Calculated properties

formula & symmetry & case & functional & remark & result \\
\hline
ZrSbSe & #71 & - & MACE-MPA-0 (machine-learned potential) & - & bulk modulus B 68 GPa \\
V₃Pd₄ & #191 & - & DFT-LDA & - & computed band-gap energy 0.00 eV \\
CsGeTeS₂ & #1 & on the lattice of CsSnTeS2 & r2SCAN meta-GGA & without LO-TO splitting & maximum zone-center phonon frequency (no LO-TO splitting) 439 cm-1 \\
Ti₃Co₂Ga₃ & #189 & - & DFT (PBEsol) & - & elastic constant C33 215.5 GPa; elastic constant C44 95.56 GPa; isotropic Poisson ratio (VRH) 0.277; longitudinal wave speed c_L in a polycrystal 6.081 km/s; v_t (polycrystal) 3.378 km/s; Θ_D (elastic) 465.5 K \\
Pb₆HfO₈ & #225 & - & HSE06 hybrid DFT & - & crystallographic density D_x 9.521 g cm⁻³; mean nearest-neighbour distance 2.359 Å; a-axis lattice constant 10.26 Å; mean Pb-site bond distance (CN = 6) 2.591 Å \\
AgNi₃AuSn & #160 & - & r2SCAN meta-GGA & - & volume 14.9 Å^3/atom \\
Rb₂TlInO₄ & #10 & +2% biaxial strain in the (010) plane, other dimensions held & DFT (PBEsol) & doubtful & orientationally averaged electronic relative permittivity ε_r,∞ 4.730; zero-frequency electronic refractive index (directional average) 2.175 \\
ZrMoSe3Te & P3m1 & +0.5% biaxial strain in the (0001) plane & HSE03 & - & computed band-gap energy 0.00 eV \\
Zr₂WTi₃ & #166 & - & vdW-DF2 & - & density of states N(E) averaged over approximately E_F ± 0.2 eV 1.970 states/eV per atom \\
RbNaSe & #129 & - & r2SCAN meta-GGA & - & lowest optical-branch frequency at the BZ center (negative for an imaginary mode) 60.85 cm-1; orientationally averaged electronic relative permittivity ε_r,∞ 3.552; zero-frequency electronic refractive index (directional average) 1.885; optical anisotropy Δn (n_e − n_o) -0.003 \\
ScTa5 & Cmmm & - & DFT (PBEsol) & without LO-TO splitting & maximum zone-center phonon frequency (no LO-TO splitting) 230 cm-1 \\
Sn₃S₄Se₂ & #12 & - & HSE06+D3(BJ) & - & lowest optical-branch frequency at the BZ center (negative for an imaginary mode) 50.90 cm-1 \\
NaAg4Br5 & I4/mmm & -1.6% biaxial strain in the (001) plane & vdW-DF-C09 & - & volume 22.8 Å^3/atom \\
SrZnSi₂N₄ & #82 & - & MS1 & - & formation energy -0.82 eV/atom \\
Ti2InC & P63/mmc & +3.6% biaxial strain in the (10-10) plane & WC & - & density of states N(E) averaged over approximately E_F ± 0.2 eV 0.346 states/eV per atom \\
Lu₃InS & #221 & - & HSE06 hybrid DFT & - & computed band-gap energy 0.00 eV \\
LaPd₃Si & #99 & - & revTPSS & doubtful: it includes the strain energy of another functional's geometry & formation energy -0.85 eV/atom \\
ZrRu₂Sn & #225 & +1% biaxial strain in the (001) plane, other dimensions held & rev-vdW-DF2 & without LO-TO splitting & maximum zone-center phonon frequency (no LO-TO splitting) 198 cm-1 \\
Sn₂Si₃C₄Ge & #160 & at 1.5 GPa & PET-OMAD-S (machine-learned potential) & - & volume 14.2 Å^3/atom \\
Sc₆SiGeC₂ & #225 & +0.8% biaxial strain in the (001) plane & r2SCAN meta-GGA & - & computed band-gap energy 0.00 eV \\
BaCaAgAuBi₂ & #12 & - & HSE12s & - & computed band-gap energy 0.00 eV \\
AuAl & P213 & on the lattice of PdAl & OFR2 & - & density of states N(E) averaged over approximately E_F ± 0.2 eV 0.184 states/eV per atom \\
Zr2InC & R3m & - & mBEEF & - & formation energy -0.81 eV/atom \\
Cd2HgMnS4 & R3m & - & DFT (PBEsol) & not the ground state & volume 23.9 Å^3/atom \\
InGaTe₃ & #36 & - & r2SCAN+rVV10 & - & formation energy -0.37 eV/atom \\
Ag₂CdSe₄ & #88 & - & optB88-vdW & - & volume 23.9 Å^3/atom \\
AlCoRhNi & #47 & - & HSE06 hybrid DFT & - & density of states N(E) averaged over approximately E_F ± 0.4 eV 0.299 states/eV per atom; DOS spin polarization near E_F -36.77 %; largest single-site spin moment (m_max) 2.123 μB \\
SiCl₄ & #15 & at 3 GPa & PET-MAD-S 1.6+D3(BJ) (machine-learned potential) & - & volume 22.7 Å^3/atom \\
Ge3Si2C & I-4m2 & -0.5% biaxial strain in the (001) plane & r2SCAN meta-GGA & - & a-axis lattice constant 3.678 Å; unit-cell edge length c 15.87 Å; crystallographic density D_x 4.425 g cm⁻³; mean nearest-neighbour distance 2.233 Å; shortest bond length from C to its first coordination sphere 2.131 Å; distance from carbon to the furthest atom in its first coordination sphere 2.131 Å \\
Au₂AgZn & #123 & - & AM05 & - & density of states N(E) averaged over approximately E_F ± 0.4 eV 0.272 states/eV per atom \\
ordered Mg₀.₂₅Zn₀.₇₅O & #38 & - & r2SCAN meta-GGA & - & a-axis lattice constant 3.261 Å; length of lattice vector b 7.802 Å; unit-cell edge length c 7.785 Å; crystallographic density D_x 4.770 g cm⁻³; mean nearest-neighbour distance 1.944 Å \\
ScIrGa₂ & #63 & at 4.5 GPa & HISS & - & computed band-gap energy 0.00 eV \\